First-principles data

HSE gives Hf on Ga's site next to a vacancy of Ga in β-Ga2O3 [C2/m] (on the Ga site with 4 O neighbours at a mean 1.84 Å and the Ga site with 4 O neighbours at a mean 1.84 Å, net spin 2 μB at charge +2 and 1 μB at charge +1) (remark: one charge is never the lowest (negative U); the pair isn't bound at some charges; the carrier changes its orbital on the way; one vibration describes it poorly; the host also self-traps holes; from an extrapolated curve; such barriers missed their lab check, and real ones can be far lower) a classical capture barrier from the configuration-coordinate curves (hole capture at charge +1) of 0.04 eV.